Computed values

## amorphous Ga-Zn oxide (Ga:Zn = 2:1), H atom (of a hydroxyl; nearest O at 0.973 and 2.12 Å; its O has Ga at 1.93 Å (which has 5 O), Zn at 2.08 Å (5 O), Zn at 2.16 Å (5 O)) at interstitial H (charge +1; as a hydroxyl; nearest metals Zn at 2.4 Å, Ga at 2.4 Å, Ga at 2.5 Å, Zn at 2.6 Å and Ga at 2.7 Å)
LAK on r2SCAN geometries results
remark: such values missed their lab check, which had only other elements; a learned potential made the glass
²H quadrupole coupling constant C_Q: 0.273 MHz
quadrupole asymmetry parameter η: 0.03

## amorphous InGaZnO4, H atom (neighbours Zn at 1.69 Å (which has 4 O), In at 1.83 Å (5 O); nearest O at 2.58 and 2.60 Å) at an O vacancy holding one H (charge -1; as H on metal; the missing O was bonded to 3 In and 1 Zn; nearest metals In at 2.1 Å, In at 2.1 Å, In at 2.4 Å, Zn at 2.4 Å and Zn at 3.0 Å)
DFT (r2SCAN) results
remark: such values missed their lab check, which had only other elements; a learned potential made the glass; it may ionize in a larger cell; metals trap two of the electrons, and in HSE06 such forms are almost never as stable as charge +1
²H quadrupole coupling constant C_Q: 0.048 MHz
quadrupole asymmetry parameter η: 0.74

## non-crystalline In–Ga–Zn oxide with [In]:[Ga]:[Zn] = 3:1:1, H atom (neighbours In at 1.91 Å (which has 4 O), In at 2.04 Å (5 O); nearest O at 2.72 and 2.77 Å) at an O vacancy holding one H (charge +1; as H on metal; the missing O was bonded to 4 In; nearest metals In at 2.1 Å, In at 2.2 Å, In at 2.6 Å, In at 2.6 Å and In at 3.7 Å)
HSE06 on r2SCAN geometries results
remark: such values missed their lab check, which had only other elements; a learned potential made the glass
²H quadrupole coupling constant C_Q: 0.048 MHz
quadrupole asymmetry parameter η: 0.24

## non-crystalline In–Ga–Zn oxide with [In]:[Ga]:[Zn] = 2:1:2, H atom (neighbours In at 1.85 Å (which has 5 O), Zn at 2.03 Å (3 O); nearest O at 2.63 and 2.79 Å) at an O vacancy holding two H (charge 0; as two H on metals; the missing O was bonded to 2 In and 1 Zn; nearest metals Zn at 2.0 Å, In at 2.1 Å, Zn at 2.9 Å, In at 3.1 Å and Zn at 3.4 Å)
DFT (r2SCAN) results
remark: such values missed their lab check, which had only other elements; a learned potential made the glass; includes a lasting rearrangement of the glass
²H quadrupole coupling constant C_Q: 0.036 MHz
quadrupole asymmetry parameter η: 0.42